Simulation summary

hydrogen-terminated Si(001)-2×1 surface, reaction SnCl2(g) + H* → SnHCl2* (insertion in a surface bond) at a surface Ge atom next to Si, lateral cell size 2.36 nm² / r2SCAN+rVV10 / saddle-point distance R(Sn···Ge) of the bond formed in the reaction 2.75 angstrom / saddle-point distance R(Sn···H) of the bond formed in the reaction 1.89 angstrom / TS bond length of the scissile Ge-H bond 2.12 angstrom / TS imaginary frequency (lower bound) 253 cm⁻¹
otherwise H-covered Ge(001)-2×1, reaction SnH4(g) → SnH3* + H* (dissociative adsorption) at the two atoms of one dimer (bare Ge and bare Ge), 2.56 nm² cell / r2SCAN+rVV10 / TS distance between the Sn and Ge atoms that become bonded 3.16 angstrom / TS distance between the H and Ge atoms that become bonded 1.68 angstrom / d(Sn–H) at the TS (bond cleaved) 1.96 angstrom / lower bound on the TS imaginary frequency 85 cm⁻¹